Simulation summary

r2SCAN meta-GGA predicts that Al2SiTi in I4/mmm has a net spin moment of 0.00 μB per atom. r2SCAN meta-GGA predicts that Li6Mn2O5 in C2 has a net spin moment of 0.00 μB per atom. r2SCAN meta-GGA gives CsF6GeLi in Imma a net spin moment of 0.00 μB per atom. r²SCAN+rVV10 predicts that Ni4RbS4Tl in P4/mmm (remark: the magnetic order is undecided) has a net spin moment of 0.51 μB per atom. HSE06 hybrid DFT predicts that LuO(IO3) in C2/m has a net spin moment of 0.00 μB per atom. r2SCAN meta-GGA predicts that SrHgZn in P63/mmc has a net spin moment of 0.00 μB per atom. r2SCAN meta-GGA gives Ni2SnZr2 in P4/mbm a net spin moment of 0.00 μB per atom. DFT (PBE) predicts that Co3Cr5O12 in R3 has a net spin moment of 0.15 μB per atom.